{"formula": "Ti3CuAl2", "sg": "P2/m", "case": "neutral Al vacancy (site 2 of 3), 24-atom cell", "xc": "r2SCAN", "density of states within about 0.4 eV of the Fermi level [states/eV per atom]": 0.996}
{"formula": "ZrSnSe4", "case": "Y substituting for Zr in a sheet, 1 in 4", "xc": "TASK", "calculated widest gap near the Fermi level [eV]": 1.188, "calculated gap between filled and empty levels [eV]": 0.000}
{"formula": "ordered Cs1.5K0.5S", "sg": "P-4m2, No. 115", "xc": "r2SCAN", "calculated band gap [eV]": 2.22}
{"formula": "LiScRhSb", "sg": "F-43m, No. 216", "case": "substitutional palladium on the rhodium site, sublattice concentration 1/8", "xc": "SevenNet-0 (machine-learned potential)", "substitution energy [eV]": 0.03}
{"formula": "ordered Hf0.5Ti0.5VN2", "sg": "R3m, No. 160", "xc": "r2SCAN+SOC", "remark": "doubtful: it includes the strain energy of another functional's geometry", "energy of formation [eV per atom]": -1.49}
{"formula": "Ag7In6(10-11)", "sg": "R-3m, No. 166", "case": "9.6 Å thick", "xc": "r2SCAN+D4", "surface energy [J/m²]": 0.75}
{"formula": "MgY2CoO6(11-20)", "sg": "R-3, No. 148", "case": "8.1 Å thick", "xc": "r2SCAN", "ionization potential [eV]": 6.10}
{"formula": "WNiAl2", "sg": "Fm-3m, No. 225", "case": "substitutional manganese on the nickel site, with 25% manganese", "xc": "r2SCAN", "density of states within about 0.4 eV of the Fermi level [states/eV per atom]": 0.597, "spin polarisation near the Fermi level [%]": -22.67, "largest spin moment on one atom [μB]": 3.031}
{"formula": "Y6As2P3Bi", "sg": "C2", "xc": "PBEsol", "energy of formation [eV per atom]": -1.49}
{"formula": "Ti4Nb12GaB15", "sg": "Fmm2, No. 42", "xc": "r2SCAN", "lattice constant a [Å]": 6.614, "lattice constant b [Å]": 12.69, "lattice constant c [Å]": 17.56}
{"formula": "Mg3Cd2HgS6", "sg": "Cm, No. 8", "case": "neutral vacancy on the cadmium sublattice (site 2 of 2), simulation box of 36 atoms", "xc": "HSE06", "calculated widest gap near the Fermi level [eV]": 2.117, "calculated gap between filled and empty levels [eV]": 0.044, "net spin moment of the cell [μB]": 2, "largest spin moment on one atom [μB]": 0.363}
{"formula": "TiAuZn2(110)", "sg": "Fm-3m, No. 225", "case": "8.7 Å thick", "xc": "r2SCAN", "density of states within about 0.2 eV of the Fermi level [states/eV per atom]": 0.612}
{"formula": "Ir3NiB3", "sg": "R-3, No. 148", "case": "substitutional selenium on the boron site, with 16.7% selenium", "xc": "BEEF-vdW", "density of states within about 0.4 eV of the Fermi level [states/eV per atom]": 0.403}
{"formula": "Hf2Mn3Ga(10-10)", "sg": "P6_3/mmc, No. 194", "case": "4.2 Å thick", "xc": "HSE06", "calculated band gap [eV]": 0.00}
{"formula": "TaRu3Si2", "sg": "P4/mmm, No. 123", "xc": "r2SCAN+D3(BJ)", "volume [Å³ per atom]": 13.3}
{"formula": "Mg2GeO4", "sg": "Imma, No. 74", "case": "substitutional bismuth on the germanium site, with 25% bismuth", "xc": "AK13", "calculated gap between filled and empty levels [eV]": 0.000}
{"formula": "Cd5ZnS3Te3", "sg": "Cm", "case": "Hg substituting for Cd (site 2 of 5), 1 in 15", "xc": "PET-OMat-S (machine-learned potential)", "substitution energy [eV]": 0.92}
{"formula": "ordered ScTa0.5Nb0.5Ge(001)", "sg": "P-4m2, No. 115", "case": "14.7 Å thick", "xc": "HSE06", "work function [eV]": 2.53}
{"formula": "SrSeO3(100)", "sg": "Pnma, No. 62", "case": "18.7 Å thick", "xc": "TM", "remark": "doubtful: the run may have ended in a false, metastable or unconverged electronic or spin state", "calculated band gap [eV]": 2.88}
{"formula": "MgPt5Al2(100)", "sg": "I4/mmm, No. 139", "case": "8.0 Å thick", "xc": "HSE12", "calculated band gap [eV]": 0.00}
{"formula": "Ni9Sn2Sb", "sg": "I4/mmm, No. 139", "case": "neutral vacancy on the nickel sublattice (site 2 of 4), simulation box of 48 atoms", "xc": "HSE06", "density of states within about 0.4 eV of the Fermi level [states/eV per atom]": 0.446}
{"formula": "Sn2Si4C3Ge3", "sg": "Pm, No. 6", "xc": "HSE06", "remark": "doubtful", "density of states within about 0.4 eV of the Fermi level [states/eV per atom]": 0.178}
{"formula": "ordered Ga0.2Al0.8N(100)", "sg": "I-4, No. 82", "case": "10.4 Å thick", "xc": "HSE06", "calculated smallest direct gap [eV]": 1.972}
{"formula": "ordered PuOI0.25Cl0.75", "sg": "I4mm, No. 107", "xc": "PBEsol", "volume [Å³ per atom]": 19.7}